DFT results

When the etch step (*O)3TiF + HF(g) → (*O)2TiF2···*OH (HF adding across the Ti-O back bond; Ti in place of the reacting Si atom) on hydroxylated (101) face of α-cristobalite (SiO2) bearing 4.9 Q³ silanols per nm² (supercell cross-section 1.63 nm²) is calculated with HSE06-D3(BJ)//r2SCAN+rVV10 with a CCSD(T) cluster correction (remark: r2SCAN+rVV10 missed its lab check on barriers), the activation barrier (from the adsorbed state) is 0.43 eV, the transition-state energy (relative to the separated reactants) is 0.04 eV, the reverse barrier is 0.47 eV and the overall barrier (largest rise from any state to a later one) is 0.43 eV.

We ran HSE06-D3(BJ)//r2SCAN+rVV10 on the reaction BCl3(g) + H* → BCl2* + HCl(g) (exchange with a surface group; the two bonds swap partners) at a surface Si atom on H-covered Si(001)-2×1 (2.36 nm² cell) (remark: not checked against measurements) and found that its activation barrier (from the adsorbed state) is 1.45 eV, its transition-state energy (relative to the separated reactants) is 1.10 eV, its reverse barrier (from the adsorbed products) is 0.86 eV and its overall barrier (largest rise from any state to a later one, desorption included) is 1.45 eV.